First-principles data

elementary step CH3CH2I* → CH3CHI* + H* on the Ir(111) surface precovered by 2.5 Me-amd nm⁻², 1.61 nm² cell, Me-amd: N,N'-dimethylacetamidinate by harmonic transition-state theory on optB88-vdW//rev-vdW-DF2 (remark: the same calculation in rev-vdW-DF2 missed its lab check on clean surfaces' barriers) -> base-10 logarithm of the forward reaction rate constant in s⁻¹ at 200 °C 1.2, base-10 logarithm of the forward reaction rate constant in s⁻¹ at 300 °C 3.0, base-10 logarithm of the forward reaction rate constant in s⁻¹ at 400 °C 4.4, log10 of the reverse rate constant in s⁻¹ at 300 °C, per site at unit coverages 1.3
reaction Ni(tmeda)(CH3)Cl* → Ni(tmeda)Cl* + CH3* on Al-terminated Ni2Al3(10-11), tmeda: tetramethylethylenediamine by harmonic transition-state theory on r2SCAN+rVV10//rev-vdW-DF2 (remark: the same calculation in rev-vdW-DF2 missed its lab check on barriers; a bond is so stretched that an adsorbate may be little more than its pieces) -> base-10 logarithm of the forward reaction rate constant in s⁻¹ at 200 °C 9.3, base-10 logarithm of the forward reaction rate constant in s⁻¹ at 300 °C 9.9, base-10 logarithm of the forward reaction rate constant in s⁻¹ at 400 °C 10.4
the reaction CHC* → C2* + H* on Ru(10-15) precovered with 8.9 O per nm², 1.35 nm² cell by harmonic transition-state theory on r2SCAN+rVV10//rev-vdW-DF2 (remark: the same calculation in rev-vdW-DF2 missed its lab check on clean surfaces' barriers; the layer rearranges into a higher form than its reference, and a lower one may exist; the search may have missed a lower arrangement of the layer) -> base-10 logarithm of the forward reaction rate constant in s⁻¹ at 200 °C 5.3, base-10 logarithm of the forward reaction rate constant in s⁻¹ at 300 °C 6.7, base-10 logarithm of the forward reaction rate constant in s⁻¹ at 400 °C 7.7, log10 of the reverse rate constant in s⁻¹ at 300 °C, per site at unit coverages 11.5
Al(CH3)Cl–Br bond-breaking step Al(CH3)BrCl* → Al(CH3)Cl* + Br* on Al-terminated D023-ZrAl3(110) by harmonic transition-state theory on rev-vdW-DF2 (remark: this method missed its lab check on barriers) -> base-10 logarithm of the forward reaction rate constant in s⁻¹ at 200 °C 12.0, base-10 logarithm of the forward reaction rate constant in s⁻¹ at 300 °C 12.1, base-10 logarithm of the forward reaction rate constant in s⁻¹ at 400 °C 12.1, log10 of the reverse rate constant in s⁻¹ at 300 °C, per site at unit coverages 11.3, log10 of the fraction of gas-phase collisions with the surface that lead to reaction at 300 °C 0.0
reaction Ti(NH2)Cp2* + H* → Ti(NH2)(Cp)* + CpH* on N/Ti-terminated TiN(100) by harmonic transition-state theory on optB88-vdW//rev-vdW-DF2 (remark: the same calculation in rev-vdW-DF2 missed its lab check on barriers; the saddle is only one stage's, and another may be higher; the barrier may be far too high, as the path may not begin at the reactant's lowest pose; DFT didn't follow the whole path) -> log10 of the forward rate coefficient in s⁻¹ per surface site at 200 °C, for unit coverages of the reactants 0.3, log10 of the forward rate coefficient in s⁻¹ per surface site at 300 °C, for unit coverages of the reactants 2.4, log10 of the forward rate coefficient in s⁻¹ per surface site at 400 °C, for unit coverages of the reactants 3.9, log10 of the reverse rate constant in s⁻¹ at 300 °C, per site at unit coverages 5.0
reaction SiH3CH3* → CH3* + SiH3* on Ni-terminated δ-Ni2Si(100) (axes b < a < c) precovered with 5.7 Cl per nm², slab cell with a surface area of 1.05 nm² by harmonic transition-state theory on r2SCAN+rVV10//rev-vdW-DF2 (remark: the same calculation in rev-vdW-DF2 missed its lab check on clean surfaces' barriers; the layer rearranges into a higher form than its reference, and a lower one may exist; the barrier may be too low, as DFT didn't follow the whole path) -> base-10 logarithm of the forward reaction rate constant in s⁻¹ at 200 °C -3.5, base-10 logarithm of the forward reaction rate constant in s⁻¹ at 300 °C -0.8, base-10 logarithm of the forward reaction rate constant in s⁻¹ at 400 °C 1.1, log10 of the reverse rate constant in s⁻¹ at 300 °C, per site at unit coverages 0.2, log10 of the unblocked reaction probability per gas-surface encounter at 300 °C (no blocking by the layer) -2.0
Mo(NH3)P(PF3)2* → Mo(NH3)P(PF3)* + PF3* on the Mo/N-terminated β-Mo2N(001) surface by harmonic transition-state theory on RPBE//rev-vdW-DF2 (remark: only an estimate, as no saddle converged) -> base-10 logarithm of the forward reaction rate constant in s⁻¹ at 200 °C -0.7, base-10 logarithm of the forward reaction rate constant in s⁻¹ at 300 °C 1.7, base-10 logarithm of the forward reaction rate constant in s⁻¹ at 400 °C 3.4, log10 of the reverse rate constant in s⁻¹ at 300 °C, per site at unit coverages 4.2
reaction TiI4* + SiI3* → TiI3* + SiI4* on Si-terminated TiSi(210) (axes b < c < a) by harmonic transition-state theory on RPBE//rev-vdW-DF2 (remark: an adsorbate has partly split; further bonds break past the saddle) -> log10 of the forward rate coefficient in s⁻¹ per surface site at 200 °C, for unit coverages of the reactants 5.0, log10 of the forward rate coefficient in s⁻¹ per surface site at 300 °C, for unit coverages of the reactants 6.3, log10 of the forward rate coefficient in s⁻¹ per surface site at 400 °C, for unit coverages of the reactants 7.3, log10 of the reverse rate constant in s⁻¹ at 300 °C, per site at unit coverages 7.6